First-principles data

| compound | system | theory | remark | result |
|---|---|---|---|---|
| single gas-phase pair of neutral Mg and Cs atoms | lowest electronic state found, classical scattering by the repulsive part of the potential, by centre-of-mass energy | scalar-relativistic CCSD(T) | not checked against measurements | diffusion cross section at 100 eV 4.36 Å²; diffusion cross section at 300 eV 2.41 Å²; diffusion cross section at 1000 eV 1.20 Å²; diffusion cross section at 3000 eV 0.558 Å² |
| single gas-phase pair of neutral N and Tl atoms | lowest electronic state found, classical scattering by the repulsive part of the potential, by centre-of-mass energy | scalar-relativistic LDA | not checked against measurements | diffusion cross section at 100 eV 3.01 Å²; diffusion cross section at 300 eV 1.82 Å²; diffusion cross section at 1000 eV 0.937 Å²; diffusion cross section at 3000 eV 0.446 Å² |
| an isolated pair of neutral P and S atoms | lowest electronic state found, classical scattering by the repulsive part of the potential, by centre-of-mass energy | scalar-relativistic MP2 | not checked against measurements | diffusion cross section at 100 eV 3.12 Å²; diffusion cross section at 300 eV 1.68 Å²; diffusion cross section at 1000 eV 0.749 Å²; diffusion cross section at 3000 eV 0.312 Å² |
| single gas-phase pair of neutral Be and Zr atoms | lowest electronic state found, classical scattering by the repulsive part of the potential, by centre-of-mass energy | scalar-relativistic Hartree-Fock | not checked against measurements | diffusion cross section at 100 eV 2.31 Å²; diffusion cross section at 300 eV 1.22 Å²; diffusion cross section at 1000 eV 0.528 Å²; diffusion cross section at 3000 eV 0.209 Å² |
| single gas-phase pair of neutral Cu and Se atoms | lowest electronic state found, classical scattering by the repulsive part of the potential, by centre-of-mass energy | scalar-relativistic CCSD(T) | not checked against measurements | diffusion cross section at 100 eV 3.59 Å² |
| single gas-phase pair of neutral P and Sc atoms | lowest electronic state found, classical scattering by the repulsive part of the potential, by centre-of-mass energy | scalar-relativistic MP2 | not checked against measurements; less sure, as one determinant describes the pair poorly | diffusion cross section at 100 eV 3.26 Å²; diffusion cross section at 300 eV 1.91 Å²; diffusion cross section at 1000 eV 0.840 Å²; diffusion cross section at 3000 eV 0.369 Å² |
| an isolated pair of neutral Si and Sn atoms | lowest electronic state found, classical scattering by the repulsive part of the potential, by centre-of-mass energy | scalar-relativistic CCSD(T) | not checked against measurements | diffusion cross section at 100 eV 3.86 Å²; diffusion cross section at 300 eV 2.35 Å²; diffusion cross section at 1000 eV 1.23 Å² |
| single gas-phase pair of neutral B and F atoms | lowest electronic state found, classical scattering by the repulsive part of the potential, by centre-of-mass energy | scalar-relativistic PBE0 | not checked against measurements | diffusion cross section at 100 eV 1.14 Å²; diffusion cross section at 300 eV 0.618 Å²; diffusion cross section at 1000 eV 0.218 Å²; diffusion cross section at 3000 eV 0.0709 Å² |
| an isolated pair of neutral Ga and Sb atoms | lowest electronic state found, classical scattering by the repulsive part of the potential, by centre-of-mass energy | scalar-relativistic MP2 | not checked against measurements | diffusion cross section at 100 eV 4.45 Å²; diffusion cross section at 300 eV 2.88 Å² |
| single gas-phase pair of neutral V and Kr atoms | lowest electronic state found, classical scattering by the repulsive part of the potential, by centre-of-mass energy | scalar-relativistic CCSD(T) | not checked against measurements; less sure, as one determinant describes the pair poorly | diffusion cross section at 100 eV 4.13 Å²; diffusion cross section at 300 eV 2.47 Å²; diffusion cross section at 1000 eV 1.26 Å² |
| an isolated pair of neutral Cl and Au atoms | lowest electronic state found, classical scattering by the repulsive part of the potential, by centre-of-mass energy | scalar-relativistic CCSD(T) | not checked against measurements; less sure, as one determinant describes the pair poorly | diffusion cross section at 1000 eV 1.46 Å² |
| single gas-phase pair of neutral C and Si atoms | lowest electronic state found, classical scattering by the repulsive part of the potential, by centre-of-mass energy | scalar-relativistic ωB97M-V | not checked against measurements | diffusion cross section at 100 eV 1.80 Å²; diffusion cross section at 300 eV 0.897 Å²; diffusion cross section at 1000 eV 0.374 Å²; diffusion cross section at 3000 eV 0.135 Å² |
| single gas-phase pair of neutral B and Mo atoms | lowest electronic state found, classical scattering by the repulsive part of the potential, by centre-of-mass energy | scalar-relativistic ωB97M-V | not checked against measurements | diffusion cross section at 100 eV 2.34 Å²; diffusion cross section at 300 eV 1.34 Å²; diffusion cross section at 1000 eV 0.609 Å²; diffusion cross section at 3000 eV 0.260 Å² |
| single gas-phase pair of neutral Ar and Lu atoms | lowest electronic state found, classical scattering by the repulsive part of the potential, by centre-of-mass energy | scalar-relativistic LDA | not checked against measurements | diffusion cross section at 100 eV 4.24 Å²; diffusion cross section at 300 eV 2.56 Å²; diffusion cross section at 1000 eV 1.35 Å²; diffusion cross section at 3000 eV 0.704 Å² |
| single gas-phase pair of neutral Ag and Hf atoms | lowest electronic state found, classical scattering by the repulsive part of the potential, by centre-of-mass energy | scalar-relativistic PBE0 | not checked against measurements | diffusion cross section at 100 eV 5.03 Å²; diffusion cross section at 300 eV 3.31 Å²; diffusion cross section at 1000 eV 1.95 Å²; diffusion cross section at 3000 eV 1.11 Å² |
| an isolated pair of neutral Na and Ca atoms | lowest electronic state found, classical scattering by the repulsive part of the potential, by centre-of-mass energy | scalar-relativistic Hartree-Fock | not checked against measurements | diffusion cross section at 100 eV 3.03 Å²; diffusion cross section at 300 eV 1.51 Å²; diffusion cross section at 1000 eV 0.691 Å²; diffusion cross section at 3000 eV 0.286 Å² |
| neutral Ba atom interacting with a second neutral Ba atom in vacuum | lowest electronic state found, classical scattering by the repulsive part of the potential, by centre-of-mass energy | scalar-relativistic r2SCAN | not checked against measurements | diffusion cross section at 100 eV 6.96 Å²; diffusion cross section at 300 eV 4.17 Å²; diffusion cross section at 1000 eV 2.20 Å²; diffusion cross section at 3000 eV 1.15 Å² |
| single gas-phase pair of neutral Ga and Bi atoms | lowest electronic state found, classical scattering by the repulsive part of the potential, by centre-of-mass energy | scalar-relativistic ωB97M-V | not checked against measurements | diffusion cross section at 100 eV 4.86 Å²; diffusion cross section at 300 eV 3.18 Å²; diffusion cross section at 1000 eV 1.82 Å²; diffusion cross section at 3000 eV 1.00 Å² |
| single gas-phase pair of neutral Si and Br atoms | lowest electronic state found, classical scattering by the repulsive part of the potential, by centre-of-mass energy | scalar-relativistic ωB97M-V | not checked against measurements | diffusion cross section at 100 eV 3.65 Å²; diffusion cross section at 300 eV 2.05 Å²; diffusion cross section at 1000 eV 1.02 Å²; diffusion cross section at 3000 eV 0.469 Å² |
| single gas-phase pair of neutral S and Mn atoms | lowest electronic state found, classical scattering by the repulsive part of the potential, by centre-of-mass energy | scalar-relativistic ωB97M-V | not checked against measurements | diffusion cross section at 100 eV 3.01 Å²; diffusion cross section at 300 eV 1.81 Å²; diffusion cross section at 1000 eV 0.899 Å²; diffusion cross section at 3000 eV 0.413 Å² |
| single gas-phase pair of neutral V and In atoms | lowest electronic state found, classical scattering by the repulsive part of the potential, by centre-of-mass energy | scalar-relativistic MP2 | not checked against measurements; less sure, as one determinant describes the pair poorly | diffusion cross section at 100 eV 4.44 Å²; diffusion cross section at 300 eV 2.66 Å²; diffusion cross section at 1000 eV 1.42 Å²; diffusion cross section at 3000 eV 0.739 Å² |
| neutral Au atom interacting with a second neutral Au atom in vacuum | lowest electronic state found, classical scattering by the repulsive part of the potential, by centre-of-mass energy | scalar-relativistic LDA | not checked against measurements | diffusion cross section at 100 eV 5.88 Å²; diffusion cross section at 300 eV 3.94 Å²; diffusion cross section at 1000 eV 2.33 Å²; diffusion cross section at 3000 eV 1.36 Å² |
| single gas-phase pair of neutral Pd and I atoms | lowest electronic state found, classical scattering by the repulsive part of the potential, by centre-of-mass energy | scalar-relativistic Hartree-Fock | not checked against measurements | diffusion cross section at 100 eV 5.41 Å²; diffusion cross section at 300 eV 3.57 Å²; diffusion cross section at 1000 eV 2.02 Å²; diffusion cross section at 3000 eV 1.09 Å² |
| single gas-phase pair of neutral Ar and Ag atoms | lowest electronic state found, classical scattering by the repulsive part of the potential, by centre-of-mass energy | scalar-relativistic PBE0 | not checked against measurements | diffusion cross section at 100 eV 4.03 Å²; diffusion cross section at 300 eV 2.45 Å²; diffusion cross section at 1000 eV 1.32 Å²; diffusion cross section at 3000 eV 0.647 Å² |